Computed values

According to r²SCAN, Nb$_2$C (P-31m, No. 162) (with the lattice vectors of W$_2$C) has an avg. NN distance r$_{NN}$ of 2.109 Å and a mean distance d$_{avg}$ of the 3 nearest atoms from the Nb site of 2.111 Å.
At the r²SCAN level, LaAgNiZn (R3m, No. 160) (with the lattice vectors of LaRhNiZn) shows an avg. NN distance r$_{NN}$ of 2.650 Å and a mean distance d$_{avg}$ of the 10 nearest atoms from the Ag site of 2.833 Å.
According to r²SCAN, KSnS$_3$ (P-1, No. 2) ((001)-plane biaxial strain: -4.5%, cell clamped out of plane) has an avg. NN distance r$_{NN}$ of 2.490 Å, a d$_{min}$(S–first shell) of 2.083 Å and a largest S–ligand distance in the first coordination shell of 2.549 Å.
According to r²SCAN, CaMgAu2 (P4/mmm) (+3.6% shear strain between [100] and [001]) has an avg. NN distance r$_{NN}$ of 2.894 Å, a d$_{min}$(Au–first shell) of 2.829 Å and a largest Au–ligand distance in the first coordination shell of 3.470 Å.